Computed values

amorphous InGaZnO4 quenched at 270 K/ps, O atom (neighbours Ga at 1.83 Å (which has 4 O), In at 2.15 Å (6 O), In at 2.16 Å (5 O); 2.68 Å from the defect) at interstitial H (charge -1; as H on metal; nearest metals Zn at 1.7 Å, In at 1.9 Å, Zn at 2.6 Å, Ga at 2.8 Å and Ga at 3.0 Å) | LAK on r²SCAN geometries (remark: such values missed their lab check; a learned potential made the glass; usually not the lowest form at this charge) | NQCC C_Q for ¹⁷O: 4.94 MHz | electric-field-gradient (EFG) asymmetry η: 0.58